Simulation summary

amorphous SiO2 with 4.1 OH per nm², etch step (*O)3SiF + PF5(g) → (*O)2SiF2 + *OPF4 (PF5 breaking the Si-O back bond), at the Si that starts bonded to F at 1.58, O at 1.60, O at 1.61 and O at 1.63 Å, whose 1.60 Å bond breaks, 1.45 nm² cell | HSE06-D3(BJ)//r²SCAN+rVV10 with a ωB97M-V cluster correction (remark: not checked against measurements; one patch of a glass that a learned potential made; one site of one small amorphous model; the reference surface relaxed to a lower form; the surface is metastable, as it has a lower form) | initial-state adsorption energy E$_{ad}$ (negative for binding): -0.45 eV | reaction energy from separated reactants to product: 0.10 eV